Computed values

DFT (r2SCAN) run on MoC (P-6m2), Ta migration by the interstitial mechanism finished: Bader charge of Ta in the lowest-energy configuration = 1.81 e, m_Ta, lowest-energy state = 0 Bohr magnetons, relaxation volume in the lowest-energy state = 20.9 Å³, minimum Ta-C distance in the ground state = 2.20 angstrom, minimum Ta-Mo distance in the ground state = 2.82 angstrom
r2SCAN on r2SCAN+rVV10 geometries run on bare W(110), Ta atom (bonded to 5 N, and to 3 W of the surface) of intact adsorbed Ta(NMe2)5, coverage 0.88 per nm² (remark: partly dissociated, with a bond stretched by over 18%; at best metastable, as a reacted form is lower) finished: ground-state QTAIM charge of Ta = 2.11 e, Bader charge on core-ionised Ta, counting the hole's positive charge = 1.58 e, extra electrons in the adsorbate's Bader volumes with the core hole relative to the ground state (overestimate of charge transfer) = 1.22
DFT (r2SCAN) run on molybdenum monophosphide (MoP) (P-6m2), additional atom of tantalum, kick-out configuration on an Mo site finished: net Bader charge of tantalum = 1.40 e, Ta site moment, m(Ta) = 0 Bohr magnetons, relaxation volume = 28.1 Å³, d_min(Ta-P) = 2.48 angstrom, d_min(Ta-Mo) = 3.22 angstrom
r2SCAN on r2SCAN+rVV10 geometries run on clean Ta(110) surface, surface Ta atom (bonded to 2 H and 10 Ta; level with the adsorbate-free surface's top heavy atom; one of 2 alike) beside reacted AsH3 (split into As (on Ta) and 3 × H (on Ta)), areal coverage of 0.81 per square nanometer (remark: other products may be lower) finished: ground-state QTAIM charge of Ta = 0.32 e, Bader charge on core-ionised Ta, counting the hole's positive charge = -0.39 e, initial-state ΔBE(Ta 4f7/2) range across like atoms (max − min) = 0.12 eV